Simulation summary

Q: What does DFT (r2SCAN) give for C40 chromium disilicide (uniaxial strain ε = +0.5% along [0001])?
A: The lattice constant a is 4.362 Å, the lattice constant c is 6.348 Å, the density is 5.152 g/cm³, the mean distance to the nearest neighbour is 2.461 Å, the shortest distance from Cr to its first shell of neighbours is 2.463 Å and the longest distance from Cr to its first shell of neighbours is 2.523 Å.
In experiments on unstrained CrSi2 (C40 type, P6222), a = 4.431 Å (298 K). In experiments on unstrained CrSi2 (hexagonal, P6222), the density is 4980 kg/m³, or 4.98 g/cm³.

Q: What does hybrid DFT (HSE06) give for Mg2Zn3S2Se3 (space group Imm2) (+1% biaxial strain in the (010) plane)?
A: The lattice constant a is 4.050 Å, the lattice constant b is 3.990 Å, the lattice constant c is 28.82 Å, the density is 3.892 g/cm³, the mean distance to the nearest neighbour is 2.455 Å and the shortest distance from Mg to its first shell of neighbours is 2.459 Å.